{"compound": "hydroxylated monoclinic HfO2(-111) with terminal and bridging OH densities of 2.3 and 2.3 nm⁻² respectively", "system": "band of the O-H stretch of hydrogen-bonded OH bonded to two Hf (2 modes per cell) at the reacting site before the step O-H* + Si(nPr)Cl3 → O-Si(nPr)Cl2* + HCl, in-plane cell area of 1.3 nm²", "method": "PBEsol", "remark": "not checked against measurements", "out-of-plane IR intensity per cell [km/mol]": 93}
{"compound": "pristine AlN(10-10)", "system": "C atom (in C2H5; bonded to 3 H and C) of reacted GaEt3 (split into C4H10Ga (on Al and N) and C2H5 (on Al)), areal coverage of 1.08 per square nanometer", "method": "HSE06 ΔSCF on r²SCAN+rVV10 geometries", "remark": "not checked against measurements; other products may be lower", "C 1s core-level shift (CLS) referenced to the C atom with 3 H and one C as neighbors in an isolated GaEt3 molecule [eV]": -1.04}